Calculated properties

optPBE-vdW run on YWN3 (Ama2), (010) surface, 7.2 Å film finished: CBM depth below vacuum = 3.09 eV
DFT-PBEsol run on IrRu4 (R-3m), (10-11) surface plane, 4.6 Å thick finished: E_vac − EF = 4.79 eV
CHGNet 0.3.0 (machine-learned potential) run on LiSnS2 (R-3m), (10-10) surface, 5.4 Å film finished: specific surface energy = 0.18 J/m^2
DFT (r2SCAN) run on Al8P7As (Amm2), Pb substituting for Al (site 6 of 6), 1 in 16 finished: substitution energy E_sub = 2.58 eV
DFT (LDA) run on TaHf2Se6, neutral Va(Hf) in a sheet, 27-atom host supercell (remark: doubtful) finished: mean density of states in a window of roughly ±0.4 eV centred on EF = 0.321 states/eV per atom
WC run on AuPt12Mg3 (P4/mmm), Li(Mg) (site 1 of 2), 1/6 substitution finished: mean density of states in a window of roughly ±0.4 eV centred on EF = 0.812 states/eV per atom
MS-PBEl run on PtMo2Ti3 (Cmmm), (010) surface plane, 13.2 Å thick (remark: doubtful: it includes the strain energy of another functional's geometry) finished: specific surface energy = 2.26 J/m^2
DFT (r2SCAN) run on W5NbTa2 (I4/mmm), (100) surface plane, 9.0 Å thick finished: average distance from each atom to its closest neighbor = 2.715 Å, slab thickness between the outermost nuclei = 6.900 Å, minimum atomic pair distance r_min = 2.659 Å
DFT (r2SCAN) run on WTa4C2N3 (P3m1), vanadium incorporated on the Ta sublattice (site 2 of 4), 1/16 substitution finished: substitution energy E_sub = 0.30 eV
OFR2 run on AgMg7Si4 (Cm), pair arrangement: intermediate finished: mean density of states in a window of roughly ±0.4 eV centred on EF = 0.289 states/eV per atom
AM05 run on NiAs-type NiPo, neutral Va(Po), 32-atom host supercell finished: mean density of states in a window of roughly ±0.4 eV centred on EF = 0.691 states/eV per atom
DFT (r2SCAN) run on V6Ge2P (P31m), neutral Va(V) (13-fold site), 27-atom host supercell finished: average outward displacement of the defect's nearest neighbors = -0.028 Å, greatest distance moved by any host atom = 0.095 Å